Computed values

| formula | space group | system | method | result |
|---|---|---|---|---|
| Bi$_2$SeCl | R$\bar{3}$m, rhombohedral | - | r2SCAN+rVV10 | atomic volume 31.2 A^3/atom |
| ZrAuIn | F-43m | - | DFT-r2SCAN | ΔE$_f$ -0.62 eV per atom |
| CuAsCl | P$\bar{3}$m1, trigonal | - | DFT-r2SCAN | high-frequency dielectric constant ε$_∞$ 7.47; lowest Γ-point optical vibrational wavenumber 42 1/cm; top of the phonon spectrum at Γ with the LO–TO correction applied 332 1/cm; mean wavenumber of the polar vibrational modes 157 1/cm |
| RbKZnPb | P2$_1$/m, monoclinic | - | DFT-HSE06 | calculated direct band gap 0.81 eV |
| Na$_5$LiO$_2$Se | P4/mmm, tetragonal | - | DFT-r2SCAN | net magnetic moment μ 0.00 μ_B/atom |
| Ti$_4$C$_3$N | Pm$\bar{3}$m, cubic | - | DFT-PBEsol | electrical resistivity at 300 K 14.6 μΩ·cm |
| BaPd$_3$As$_4$ | P6/mmm, hexagonal | - | DFT-r2SCAN | net magnetic moment μ 0.00 μ_B/atom |
| Nb$_5$Si$_3$C | P6$_3$/mcm, hexagonal | - | PBEsol, Reuss's bound at 300 K | PBEsol Reuss bulk modulus K$_R$ at 300 K 207 GPa |
| SnSiP | P-3m1 | - | optB86b-vdW | net magnetic moment μ 0.00 μ_B/atom |
| ZrBi | Cmcm, orthorhombic | - | r2SCAN+rVV10 | ΔE$_f$ -0.51 eV per atom |
| half-Heusler ZrCoAs | - | temperature: 300 | DFT-r2SCAN | maximum directional lattice thermal conductivity at 300 K from the Boltzmann transport equation with r2SCAN 23.38 W/m·K; 300 K lattice thermal conductivity (LTC) in the lowest-κ direction from r2SCAN Boltzmann transport calculations 23.38 W/m·K; lattice thermal conductivity anisotropy ratio κ$_{max}$/κ$_{min}$ at 300 K (BTE, r2SCAN) 1.00; lattice contribution to the thermal conductivity at 300 K (directional average, single isotope per element, r2SCAN + BTE) 24.33 W/m·K; mean relative phonon linewidth at 300 K (BTE, r2SCAN) 0.4 %; off-diagonal fraction κ$_{OD}$/κ$_L$ at 300 K (BTE, r2SCAN) 0.0 % |
| SrSbSeF | C2/m, monoclinic | - | r2SCAN+rVV10 | net magnetic moment μ 0.00 μ_B/atom |